Computed values

Crystal	Space group	System	Functional	Remark	Result
LiIn2AlCl6 (lithium indium aluminum chloride)	Fm-3m	-	SevenNet-0 (machine-learned potential)	-	lowest zone-centre optic mode frequency (negative when imaginary) -52.69 cm⁻¹
alpha-AgGaO2	R-3m	+2% uniaxial strain along [11-20], other dimensions held	PBEsol	-	elastic strain energy 3.452 meV/atom; σ_uniaxial (tensile > 0) 4.520 GPa
NaLa2InTe4 (sodium lanthanum indium telluride)	P2/m	-	PBEsol	-	lowest zone-centre optic mode frequency (negative when imaginary) 35.68 cm⁻¹
intermetallic HfPd2	P6/mmm	-	PET-OMat-S (machine-learned potential)	without LO-TO splitting	top zone-centre optical mode 220 cm⁻¹